DFT results

formula; space group; system; functional; remark; result
monoclinic CsAuClF2 (100) surface; C2/m, No. 12; 9.4 Å film; HSEsol; -; calculated minimum direct band gap 2.394 eV
TiVO3; R32; neutral O vacancy (site 1 of 2), 40-atom cell, from the pure elements; DFT-r2SCAN; not the ground state; formation energy E_f 5.99 eV
cubic CuVO3; Im-3, No. 204; -; DFT-r2SCAN; -; volume per atom 9.4 Å³ per atom
trigonal RuRhCoAl; P3m1, No. 156; -; PET-OMat-S (machine-learned potential); -; "elastic stiffness c44 86.82 GPa; Voigt-Reuss-Hill Poisson ratio ν_VRH 0.285; speed of sound (longitudinal, polycrystalline) 5.973 km s⁻¹; transverse wave speed c_T in a polycrystalline solid 3.275 km s⁻¹; θ_D from elastic constants 457.7 K"
trigonal Sr3TiFe2O9; P-3m1, No. 164; -; PBEsol+DMFT; -; "max. long-lived d moment (PM state) 3.777 μB; max. instantaneous d moment 3.936 μB"
tetragonal Hf2RhAu3; P4mm, No. 99; zirconium substituting for hafnium (next to 6 Au and 4 Rh), 1 in 8; MS1; -; density of states within about 0.4 eV of the Fermi energy 0.419 states/eV per atom
tetragonal ZrVGe (001) surface; I4/mmm, No. 139; 14.4 Å film; DFT-r2SCAN; -; calculated band-gap energy 0.00 eV
tetragonal Pb2Sn2SSe3 (110) surface; P4mm, No. 99; 6.0 Å film; sX-LDA; -; electron affinity χ 3.22 eV
Pb4SnS5; I4/m; -; DFT-HSE06; -; volume per atom 26.2 Å³ per atom
tetragonal Sr2Au4InGa3; P-4m2, No. 115; neutral gallium vacancy (4-fold site), 30-atom cell, from the pure elements; DFT-r2SCAN; -; formation energy E_f 0.97 eV
orthorhombic Ca2ZrO4 (100) surface; Pbam, No. 55; 5.7 Å film; r²SCAN+D3(BJ)-ATM; -; IP 5.30 eV
rhombohedral Y8NSe3S3; R-3m, No. 166; neutral sulfur vacancy, 30-atom cell; DFT (LDA); -; density of states within about 0.4 eV of the Fermi energy 0.458 states/eV per atom